Sn3PtS8 [R-3m]
functional: LDA
hole mass (harmonic mean over directions): 1.596 m_e

Sn4GeSi9 [Cm]
functional: r2SCAN+rVV10
density of states within about 0.4 eV of the Fermi level: 0.155 states/eV per atom

Ni₅Pt₃GeSi₃ [No. 6]
functional: r²SCAN
lattice constant a: 6.084 Å
lattice constant b: 3.561 Å
lattice constant c: 7.027 Å

Al₃AuNi₄ [No. 123], Pb substituting for Al (site 1 of 3), substituted fraction x = 1/12
functional: PET-OMat-S (machine-learned potential)
substitution energy: 3.24 eV

CuNiZr₂(010) slab [No. 11], 8.3 Å thick layer
functional: r²SCAN
density of states within about 0.2 eV of the Fermi level: 0.875 states/eV per atom

Sc3Co2Zn [P4/mmm]
functional: MACE-MPA-0 (machine-learned potential)
elastic constant C44: 47.23 GPa
Poisson's ratio (Hill average): 0.281
longitudinal speed of sound in a polycrystal: 5.383 km/s
transverse speed of sound in a polycrystal: 2.971 km/s
elastic Debye temperature: 386.9 K

spinel VMg₂O₄, Pd substituting for vanadium, substituted fraction x = 1/4
functional: HSE06
remark: doubtful: the result may owe much to the strain of another method's geometry
density of states within about 0.4 eV of the Fermi level: 0.068 states/eV per atom

SnBa₄F₁₀ [No. 87]
functional: PBEsol
mean electron mass: 1.17 electron masses